With r2SCAN+rVV10, we obtain for the reaction TiCl3* → TiCl2* + Cl* (further dissociation; following TiCl4 → TiCl3* + Cl*; the grafted Ti is bonded to two Ge of the surface) on unpassivated Ge(100) p(2×2) surface with buckled dimers (1.28 nm² cell) a transition-state interatomic distance of the Cl–Ge bond made in the reaction of 2.27 angstrom, a TS bond length of the Ti–Cl bond that is cleaved of 3.15 angstrom and a lower bound on the magnitude of the imaginary frequency at the transition state of 71 cm-1.